{"formula": "BeSe (100) with an YP (100) overlayer, lattice match 2", "xc": "r²SCAN+rVV10 with HSE06 band edges", "remark": "this method failed a lab check: a barrier's change between two metals on one substrate", "φ_Bn [eV]": 2.61, "φ_Bp [eV]": 0.728}
{"formula": "bilayer with YOBr on top of MoTe2", "xc": "HSE06 with r²SCAN's spin-orbit shift", "calculated band gap E_g of MoTe2 [eV]": 1.37, "calculated band gap E_g of YOBr [eV]": 5.89}
{"formula": "Ag2BaGeS4 (001) with a fcc Co (100) overlayer", "xc": "r²SCAN+rVV10 with HSE06 band edges", "remark": "this method failed a lab check: a barrier's change between two metals on one substrate", "φ_Bn [eV]": 1.00, "φ_Bp [eV]": 0.622}
{"formula": "InxGa1−xAs (x = 0.125)/In0.375Al0.4375Ga0.1875P heterojunction, coherently strained to (001)-oriented GaAs", "xc": "HSE06 + spin-orbit coupling", "conduction-band edge of In0.375Al0.4375Ga0.1875P above that of In0.125Ga0.875As [eV]": 0.272, "valence-band edge of In0.125Ga0.875As above that of In0.375Al0.4375Ga0.1875P [eV]": 0.745, "calculated band gap E_g of In0.125Ga0.875As [eV]": 1.09, "calculated band gap E_g of In0.375Al0.4375Ga0.1875P [eV]": 2.11}
{"formula": "TiO2 (101) (P42/mnm) with an ErMg (111) overlayer, lattice match 2", "xc": "r²SCAN+rVV10 with HSE06 band edges", "remark": "this method failed a lab check: a barrier's change between two metals on one substrate; 4f levels left out", "φ_Bn [eV]": 0.433, "φ_Bp [eV]": 2.94}
{"formula": "PtTe2/single-layer PtSe2", "xc": "r²SCAN+rVV10", "W_ad (unrelaxed) [J m-2]": 0.278, "interlayer spacing at the contact [Å]": 3.37, "contact work function [eV]": 4.40, "VL shift on addition of the two-dimensional layer [eV]": 0.259}
{"formula": "SiGe (110) with an ErMg (110) overlayer", "xc": "r²SCAN+rVV10 with HSE06 band edges", "remark": "this method failed a lab check: a barrier's change between two metals on one substrate; 4f levels left out", "φ_Bn [eV]": 0.571, "φ_Bp [eV]": 0.437}
{"formula": "CaSb2O6 (10-12) on tetragonal ZrO2 (001)", "xc": "r²SCAN+rVV10 with HSE06 band edges", "valence-band edge of CaSb2O6 above that of ZrO2 [eV]": 0.376, "conduction-band edge of CaSb2O6 above that of ZrO2 [eV]": -0.512}
{"formula": "TiS2 (0001) covered by NiSi2 (111)", "xc": "r²SCAN+rVV10", "remark": "this method failed a lab check: work of separation", "work of separation per unit area [J m-2]": 0.855}
{"formula": "La2O2S (0001) with a CoSi (111) overlayer", "xc": "r²SCAN+rVV10 with HSE06 band edges", "remark": "this method failed a lab check: a barrier's change between two metals on one substrate", "φ_Bn [eV]": 1.46, "φ_Bp [eV]": 2.63}
{"formula": "Au (111) covered by Ni (100), lattice match 2", "xc": "r²SCAN+rVV10", "work of separation per unit area [J m-2]": 3.45, "shortest nearest-neighbour distance across the interface [Å]": 2.58, "ΔΦ (Ni relative to Au) [eV]": -0.227}
{"formula": "Si/Ge1−xSnx (x = 0.0625) heterojunction, coherently strained to (001)-oriented Si0.25Ge0.75", "xc": "HSE06 + spin-orbit coupling", "conduction-band edge of Ge0.9375Sn0.0625 above that of Si [eV]": 0.677, "valence-band edge of Si above that of Ge0.9375Sn0.0625 [eV]": -0.784, "calculated band gap E_g of Si [eV]": 0.627, "calculated band gap E_g of Ge0.9375Sn0.0625 [eV]": 0.521}
{"formula": "ZnTe (100) on CaCd2As2 (10-11), lattice match 3", "xc": "r²SCAN+rVV10 with HSE06 band edges", "valence-band edge of ZnTe above that of CaCd2As2 [eV]": -0.325, "conduction-band edge of ZnTe above that of CaCd2As2 [eV]": 0.804}
{"formula": "RbSmS2 (0001) covered by Ta3Al2C (100)", "xc": "r²SCAN+rVV10", "remark": "this method failed a lab check: work of separation", "work of separation per unit area [J m-2]": 0.562}
{"formula": "SrSiO3 (11-1) covered by SrAg5 (10-10)", "xc": "r²SCAN+rVV10", "remark": "this method failed a lab check: work of separation", "work of separation per unit area [J m-2]": 0.776}
{"formula": "MnPdGe", "sg": "P-62m", "xc": "r2SCAN meta-GGA", "ρ_calc [g/cm^3]": 8.42, "decomposition energy (negative if stable) [meV atom⁻¹]": -23, "atomisation energy per atom [eV per atom]": 4.14, "DOS at the Fermi level [per eV per atom]": 0.41}
{"formula": "Ga2Se3 (010) covered by NbGa3 (001)", "xc": "r²SCAN+rVV10", "shortest nearest-neighbour distance across the interface [Å]": 2.55, "interface dipole potential [eV]": -0.132}
{"formula": "Im-3m Ta(100) on P-6m2 TaN(10-10)", "xc": "r²SCAN+rVV10", "work of separation per unit area [J m-2]": 3.93, "shortest nearest-neighbour distance across the interface [Å]": 2.07, "ΔΦ (Ta relative to TaN) [eV]": -1.38}
{"formula": "YVO4 (100) with an AlB2 (10-12) overlayer", "xc": "r²SCAN+rVV10 with HSE06 band edges", "remark": "this method failed a lab check: a barrier's change between two metals on one substrate", "φ_Bn [eV]": 0.440, "φ_Bp [eV]": 4.01}
{"formula": "ErNiSb (110) with an Al (111) overlayer, lattice match 2", "xc": "r²SCAN+rVV10 with HSE06 band edges", "remark": "this method failed a lab check: a barrier's change between two metals on one substrate; 4f levels left out", "φ_Bn [eV]": 0.201, "φ_Bp [eV]": 0.196}
{"formula": "P42/mnm SnO2(100) on I-42d SiO2(001)", "xc": "r²SCAN+rVV10 with HSE06 band edges", "valence-band edge of SnO2 above that of SiO2 [eV]": 0.568, "conduction-band edge of SnO2 above that of SiO2 [eV]": -4.41}
{"formula": "LaPtGe2", "sg": "Immm", "xc": "r2SCAN meta-GGA", "B_0 [GPa]": 111}
{"formula": "KH (100) on CuInS2 (110), lattice match 2", "xc": "r²SCAN+rVV10 with HSE06 band edges", "valence-band edge of KH above that of CuInS2 [eV]": -1.25, "conduction-band edge of KH above that of CuInS2 [eV]": 2.07}
{"formula": "SnSe2 (0001) covered by TaO2 (100)", "xc": "r²SCAN+rVV10", "remark": "this method failed a lab check: work of separation", "work of separation per unit area [J m-2]": 0.720}